Calculated properties

* pristine Mo(110), ordered monolayer of the carboxylic acid C8H8O2 (R-COOH → RCOO* + ½ H2, R = benzyl), 4.77 molecules per nm², 2 per cell: BEEF-vdW on rev-vdW-DF2 geometries (remark: this kind of calculation missed its lab check; such changes were mostly too negative; a carboxylate has bent over, and binds through its carbon too) change in work function after coating (Δφ) -0.53 eV
* Cl-modified Cu(100) (1.0 Cl nm⁻² added to the bare surface), recoil ejection of Cu from the surface, kick along the outward normal to the Cu atom, which has 8 Cu-Cu and 1 Cu-Cl bonds to the surface and lies 1.67 Å below the highest atom, 1.01 nm² cell at 0 K, one trajectory after a recoil of 5.337 eV: r2SCAN molecular dynamics normal kinetic energy of the Cu atom at 14.33 fs 4.81 eV, normal kinetic energy of the Cu atom at 26.5 fs 3.95 eV, normal kinetic energy of the Cu atom at 42.7 fs 3.00 eV, normal kinetic energy of the Cu atom at 60.83 fs 2.24 eV, normal kinetic energy of the Cu atom at 82.05 fs 1.51 eV, normal kinetic energy of the Cu atom at 107.79 fs 0.91 eV
* bare Rh(111) surface, band of the antisymmetric deformation of CH3 bonded to Al (mixed with the antisymmetric deformation of CH3 bonded to Al and Rh; 3 modes per cell) at the reacting site after the step AlMe3 → AlMe2* + Me*, 1.0 nm² cell: rev-vdW-DF2 (remark: not checked against measurements; the product may have lower forms) infrared intensity per cell for polarization perpendicular to the surface 0.1 km/mol
* amorphous In-Ga-Zn-O (In:Ga:Zn = 5:1:6), O atom (bonded to 3 In and 1 Zn; 2.99 Å from the defect) at an O vacancy with one H 2.7 Å away (charge -1; as H on metal; the missing O was bonded to 1 In, 1 Ga and 1 Zn; the metals nearest to the vacant site are Ga at 1.6 Å, Zn at 1.7 Å, In at 2.3 Å, Zn at 3.2 Å and Zn at 3.7 Å): HSE06 on r2SCAN geometries (remark: such values missed their lab check; a learned potential made the glass; it may ionize in a larger cell; metals trap two of the electrons, and in HSE06 such forms are almost never as stable as charge +1) ¹⁷O C_Q 4.45 MHz
* HfZrO4 (hafnium zirconium oxide) (space group Pc), substitutional scandium on the hafnium site neighboring substitutional yttrium on the hafnium site, polar orthorhombic phase, Hf and Zr in alternate (001) planes, charge -1, spin 1/2, about C1 symmetry, nucleus: O with 2 Hf at 2.05 to 2.13 Å and 1 Zr at 2.17 Å, 4.96 Å from the atom with the most spin: HSE06 (remark: this charge is never the stable one) ¹⁷O hyperfine coupling (Axx + Ayy + Azz)/3 -3.90 MHz, A_dip(¹⁷O) (A∥ = A_iso + 2A_dip) -4.28 MHz, ¹⁷O quadrupole coupling constant 1.25 MHz, asymmetry parameter η 0.53, Voronoi atomic spin population ρ 0.024 electrons, PAW-sphere s spin population of the atom 0.001 electrons
* amorphous In-Ga-Zn-O (In:Ga:Zn = 3:1:1), In atom (bonded to 6 O; 3.98 Å from the defect) at an O vacancy (charge 0; the missing O was bonded to 1 In and 2 Ga; nearest metals In at 1.4 Å, Ga at 1.8 Å, Ga at 2.3 Å, In at 3.5 Å and In at 3.5 Å): r²SCAN (remark: not checked against measurements; a learned potential made the glass; it may ionize in a larger cell; with the core hole its sign may differ) initial-state indium 1s core-electron binding energy minus its mean value in the film without defects -0.09 eV, initial-state ΔBE(In 1s) vs. the same atom without the defect 0.12 eV
* GaN(10-10) passivated with one NH2 group on every outermost Ga and one H atom on every outermost N, band of the symmetric N-H stretch of weakly hydrogen-bonded NH2 bonded to Ga (one mode per cell) at the reacting site after the step N-H* + HfCl4 → N-HfCl3* + HCl, 1.0 nm² cell: rev-vdW-DF2 (remark: the product may have lower forms) mean bond distance of the stretching bonds 1.025 Å
* gas-phase dissociative electron attachment e⁻ + ZrCp(OH)2 → ZrCp(OH)⁻ + OH: CCSD(T)//ωB97X-D3(BJ) (remark: not checked against measurements; a ground state's spin is unsure) minimum energy thermochemically required for the reaction at 0 K 5.21 eV
* Si(100)-(2×1):Cl with one Cl per dimer Si atom, one impact of a neutral 50 eV Xe atom, incident along the normal, on a line that passes 1.91 Å from Si 1.2 Å below the top and 0.14 Å from Si 2.5 Å below the top, slab at 0 K, at the moment of the greatest force on the projectile: r2SCAN+rVV10 on r2SCAN geometries (remark: not checked against measurements; one trajectory, not a mean) potential energy referenced to the undisturbed surface and a distant projectile 15.62 eV
* In replacing Hf near the interface of an amorphous HfO2 layer on amorphous InGa3Zn2O8, 0.6 Å into the amorphous HfO2 from interface 2, at a site bonded to 6 O: r²SCAN (remark: one site in one model; shallow levels aren't counted; includes a wider rearrangement of the stack) most stable defect charge state with the Fermi energy at the amorphous InGa3Zn2O8 valence-band edge 1 e, stable defect charge for the Fermi level at the bottom of the conduction band of amorphous InGa3Zn2O8 -1 e
* Ga2O3 in the amorphous state, O atom (neighbours Ga at 1.85 Å (which has 4 O), Ga at 1.94 Å (5 O), Ga at 2.05 Å (5 O); 2.5 Å from the defect) at an O vacancy (charge +2; the missing O was bonded to 3 Ga; nearest metals Ga at 2.2 Å, Ga at 2.5 Å, Ga at 2.5 Å, Ga at 3.0 Å and Ga at 3.6 Å): r2SCAN with half a core hole (remark: such values missed their lab check; a learned potential made the glass) O K-edge absorption onset shift relative to the same atom without the defect -0.77 eV, defect-induced shift of the same atom's O K-edge absorption centroid -0.39 eV
* Pca2₁ Hf0.5Zr0.5O2 with 3.12% Be on cation sites, compensated by vacancies on 1.56% of O sites, (001) film at +2% biaxial strain, one quasi-random Zr16Hf15BeO63 cell, uniform polarization reversal with the polar and spacer layers swapping roles: HSE06 on r2SCAN+rVV10 geometries theoretical band gap (at the transition state) 5.42 eV
* amorphous In-Zn oxide (In:Zn = 1:2), O atom (bonded to 2 In and 2 Zn; 2.81 Å from the defect) at an O vacancy (charge +2; the missing O was bonded to 3 Zn; nearest metals Zn at 2.1 Å, Zn at 2.2 Å, Zn at 2.8 Å, Zn at 2.8 Å and Zn at 3.2 Å): r²SCAN (remark: not checked against measurements; a learned potential made the glass; without the cell's charged background, about 0.2 eV higher per unit of positive charge; with the core hole its sign may differ) initial-state oxygen 1s core-electron binding energy minus its mean value in the film without defects 0.46 eV, initial-state ΔBE(O 1s) vs. the same atom without the defect 0.39 eV
* polar orthorhombic (Pca21) Hf0.5Zr0.5O2 with N on 3.12% of the anion sites and F on 3.12% of the anion sites, stress-free, one quasi-random Hf16Zr16O60N2F2 cell, uniform polarization reversal with oxygen crossing the cation planes, through Pbcm: LDA (remark: not checked against measurements) barrier height for polarization switching 148.9 meV per formula unit, end-point energy difference of the switching path (final minus initial) at fixed dopant arrangement 10.8 meV per formula unit, spontaneous polarisation along c, taken as half the switched charge 66.0 μC/cm²
* clean RuAl(110) surface, surface Al atom (bonded to 6 Ru and 2 Al, and to C and Pt of the adsorbate; 0.2 Å above the adsorbate-free surface's top heavy atom) beside intact adsorbed Pt(MeCp)Me3, coverage 1.00 per nm²: PBEsol ΔSCF on r2SCAN+rVV10 geometries (remark: its lab check passed, but had no case like this; partly dissociated, with a bond stretched by over 18%; at best metastable, as a reacted form is lower) Al 2p3/2 CLS relative to the substrate component 0.83 eV
* hafnon (HfSiO4), substitutional fluorine on the oxygen site neighboring silicon on the hafnium site, charge +2, spin 1/2, about C1 symmetry, nucleus: O with 1 Si at 1.64 Å and 2 Hf at 2.15 to 2.23 Å, 2.55 Å from the atom with the most spin: r2SCAN on HSE06 geometries (remark: the sign means little, as η is near 1) ¹⁷O quadrupole coupling constant -1.86 MHz